Calculated properties

| formula | symmetry | method | remark | hole mass (harmonic mean over directions) [m_e] |
|---|---|---|---|---|
| Cd2HgC3N6 | C2/m | DFT (r2SCAN) | doubtful | 0.785 |
| Cs₃IrH₆ | Fm3̄m | DFT (LDA) | doubtful | 8.419 |
| ScSeS | P1̄ | HISS | doubtful | 0.645 |
| CuAg3N4C4O4 | P-1 | TM | doubtful | 1.038 |